Calculated properties

DD-PBE0 on HSE06 geometries gives a defect pair of fluorine replacing oxygen and germanium replacing silicon in α-quartz SiO2 (charge 0, spin 1/2, about C1 symmetry, nucleus: Si with 4 O at 1.61 to 1.62 Å, 2.98 Å from the atom with the most spin) a net spin on the atom (in its Voronoi cell) of 0.001 electrons.

DD-PBE0 on HSE06 geometries predicts that the iron interstitial in beta-Si3N4 (charge 0, spin 1, about S6 symmetry, nucleus: Fe with 6 N at 2.47 to 2.48 Å and 6 Si at 2.77 Å, part of the defect and with the most spin) has a net spin on the atom (in its Voronoi cell) of 2.260 electrons.

r2SCAN on HSE06 geometries predicts that a defect pair of nitrogen replacing carbon and oxygen replacing carbon in 4H-SiC (4H polytype, charge 0, spin 1/2, on the hexagonal site of C and the quasi-cubic site of C, about Cs symmetry, nucleus: Si with 2 C at 1.87 Å and 1 Si at 2.47 Å, with the most spin) (remark: this charge is never the stable one) has a net spin on the atom (in its Voronoi cell) of 0.481 electrons.

DD-PBE0 on HSE06 geometries predicts that a substitutional magnesium atom in Si (charge -1, spin 1/2, about C3v symmetry, nucleus: Si with 4 Si at 2.35 to 2.36 Å, 5.77 Å from the atom with the most spin, mean of 3 alike) has a net spin on the atom (in its Voronoi cell) of 0.015 electrons.

DD-PBE0 on HSE06 geometries predicts that a vacancy of O in monoclinic HfO2 [P21/c] (charge -1, spin 1/2, on the O site with 4 Hf at a mean 2.20 Å, about C1 symmetry, nucleus: Hf with 6 O at 2.05 to 2.25 Å, 3.39 Å from the atom with the most spin) has a net spin on the atom (in its Voronoi cell) of 0.075 electrons.

r2SCAN on HSE06 geometries gives a defect pair of aluminum replacing tin and an oxygen vacancy in rutile SnO2 (charge +2, spin 1/2, about Cs symmetry, nucleus: Sn with 6 O at 2.04 to 2.13 Å, 4.61 Å from the atom with the most spin, mean of 2 alike) a net spin on the atom (in its Voronoi cell) of 0.000 electrons.